Computed values

1. CuAgNa₂Se₂ (space group P6̄m2): HSE06 E_f -0.70 eV per atom
2. Bi3AsO4F4 (space group P1): r2SCAN+D3(BJ)-ATM E_f -1.83 eV per atom